DFT results

* MgZn4SSe4 [R3m], at 3 GPa: r2SCAN volume change -4.217 %